With r2SCAN+rVV10//rev-vdW-DF2, we obtain for H abstraction from adsorbed SiH3N(C(CH3)(NCH3))(CH3), giving SiH2N(C(CH3)(NCH3))(CH3)* and H*, on Ni/Si-terminated NiSi(010) (axes b < a < c) (remark: the same calculation in rev-vdW-DF2 missed its lab check; it probably has a faster way to split) an ETS − EIS, with the adsorbed reactant as initial state of 0.05 eV and a transition-state energy relative to the gas-phase reactant of -2.45 eV.
Calculations on parallel bilayer GaSe sliding from the AbbA BccB to the AbbA CaaC configuration (under +4% biaxial strain, stacking listed bottom to top, anions in uppercase) with rev-vdW-DF2 (remark: the same calculation in r2SCAN+rVV10 missed its lab check; sensitive to the choice of valence shells) yield a Frenkel–Kontorova width of a shear-type domain wall of 3.66 nm.